Computed values

Compound, Space group, Case, Method, Remark, Result
cubic CdSe, F-43m, "uniaxial [111] strain of -2.4%, laterally clamped", r2SCAN, -, E_strain 4.817 meV/atom; longitudinal stress in uniaxial tension (+) or compression (−) -1.994 GPa
AgAlSe2, P3m1, uniaxial strain ∥ [1-100]: +0.75%, revTPSS, -, E_strain 0.276 meV/atom; longitudinal stress in uniaxial tension (+) or compression (−) 0.570 GPa
Ba4PoTe3, Pm-3m, +0.8% biaxial strain parallel to (001), PET-MAD-S 1.6 (machine-learned potential), -, E_strain 1.334 meV/atom; direction-averaged in-plane stress σ_ip (positive for tension) 0.597 GPa
LiCuSc2Se4, I-42m, shear strain of +3.6% between the [100] and [001] directions, vdW-DF2, -, E_strain 1.631 meV/atom; shearing stress 0.540 GPa
Al2PSb, P3m1, +2% biaxial strain parallel to (0001), PET-OMAD-S (machine-learned potential), -, E_strain 7.438 meV/atom; direction-averaged in-plane stress σ_ip (positive for tension) 2.392 GPa
zinc-blende CdS, F-43m, +2.4% uniaxial strain along [111], r2SCAN, -, E_strain 3.139 meV/atom; longitudinal stress in uniaxial tension (+) or compression (−) 1.684 GPa
Mg2ZnO3, P-6m2, +1% biaxial strain parallel to (0001), PBEsol, -, E_strain 1.519 meV/atom; direction-averaged in-plane stress σ_ip (positive for tension) 2.330 GPa
B3N2P, Imm2, -1% biaxial strain in the (100) plane, r2SCAN, -, E_strain 3.926 meV/atom; direction-averaged in-plane stress σ_ip (positive for tension) -7.845 GPa
CdZn4Se5, R3m, -1.5% biaxial strain in the (0001) plane, vdW-DF2, -, E_strain 3.780 meV/atom; direction-averaged in-plane stress σ_ip (positive for tension) -1.415 GPa
MgScCu4, F-43m, +1% uniaxial strain along [111], SevenNet-l3i5 (machine-learned potential), -, E_strain 0.523 meV/atom; longitudinal stress in uniaxial tension (+) or compression (−) 1.143 GPa
Y3Rh2Ag, P4/mmm, -0.75% biaxial strain parallel to (001), PET-OMAD-S (machine-learned potential), -, E_strain 0.903 meV/atom; direction-averaged in-plane stress σ_ip (positive for tension) -0.945 GPa
LaCuO2, P63/mmc, -0.5% biaxial strain parallel to (0001), PET-MAD-S 1.6 (machine-learned potential), -, E_strain 0.445 meV/atom; direction-averaged in-plane stress σ_ip (positive for tension) -0.794 GPa
SnSi4Ge2C, Cm, -4.5% biaxial strain parallel to (001), r2SCAN, doubtful, E_strain 38.51 meV/atom
InAl2N3, Imm2, +0.5% biaxial strain parallel to (010), vdW-DF-cx, -, E_strain 0.627 meV/atom; direction-averaged in-plane stress σ_ip (positive for tension) 1.796 GPa
Ba2OsBiO6, R-3, -0.75% uniaxial strain along [1-100], HSE06, "not the ground state; doubtful: the cells may differ in a second way, such as a distortion that only some of them made, so their differences needn't come from the stated change", E_strain 0.084 meV/atom; longitudinal stress in uniaxial tension (+) or compression (−) 0.489 GPa
2H-CrS2, P63/mmc, +5.4% shear strain between [11-20] and [0001], LDA, -, E_strain 0.704 meV/atom; shearing stress 0.177 GPa